DFT results

At the r2SCAN+U level, FeInF6 [R-3] shows a density of 4.34 g/cm³ and an energy above competing phases of 7 meV/atom.
According to r2SCAN+U, clinopyroxene CaMnGe$_2$O$_6$ has a density of 4.50 g/cm³ and an energy above competing phases of -12 meV/atom.
According to r2SCAN+rVV10, the (011) face of (C$_4$H$_4$N$_2$)(C$_2$I$_2$) [P-1] has a surface energy of 0.14 J/m².
According to DFT (r2SCAN), the Mn$_2$Pd$_7$Sn$_3$ (100) surface [I4/mmm] has a work function of 4.56 eV.
According to r2SCAN+U+rVV10, K$_3$CoI$_5$ [Pnma] has a largest atomic moment of 2.56 μB, a magnetisation of 0.00 T and a lead of parallel spins over the best other order of -3 meV per magnetic atom.
According to r2SCAN+rVV10, the ordered Cd$_{0.75}$Zn$_{0.25}$Te (103) surface [I-42m] has a surface energy of 0.52 J/m².
According to G0W0 with the Bethe-Salpeter equation (from r2SCAN), K$_2$Sn$_2$S$_5$ [C2/c] has an energy of the lowest direct exciton by G0W0 and the Bethe-Salpeter equation of 2.60 eV and a binding energy of the lowest singlet exciton on G0W0's levels of 0.402 eV.
At the DFT (r2SCAN) level, Ti$_3$CN$_2$ [Immm] shows a density of 5.25 g/cm³, an energy above competing phases of -1 meV/atom, a cohesive energy of 6.86 eV/atom and a states at Fermi level of 0.36 per eV per atom.
According to DFT (r2SCAN), L12 PtCu$_3$ has a density of 12.81 g/cm³, an energy above competing phases of -21 meV/atom, a cohesive energy of 4.50 eV/atom and a states at Fermi level of 0.39 per eV per atom.
At the r2SCAN+U+rVV10 level, Ni$_2$V$_4$O$_9$ [Cc] shows a density of 5.26 g/cm³ and an energy above competing phases of 25 meV/atom.
According to r2SCAN+DMFT at 600 K with a fixed double counting, paramagnetic, FeNiP [P-62m] has a paramagnet's gap by DMFT of 0.0 eV, a largest instantaneous local moment along one axis by DMFT of 1.99 μB and a paramagnet's largest lasting local moment along one axis by DMFT of 1.07 μB.
At the DFT (r2SCAN) level, Hf$_3$C$_2$Sb [P6$_3$/mmc] shows a formation energy of -0.94 eV per atom.
According to DFT (r2SCAN), Ba$_2$NiZn [Amm2] has a volume of 34.7 Å³ per atom.
At the DFT (r2SCAN) level, the (103) surface of CaSc2F8 [I-42m] shows an ionization potential of 9.28 eV.
According to DFT (r2SCAN), Mn$_3$Ga [Fm-3m] has a bulk modulus of 93 GPa.
At the DFT (r2SCAN) level, alpha-anhydrous magnesium sulfate shows a shear modulus of 56 GPa and a Young's modulus of 134 GPa.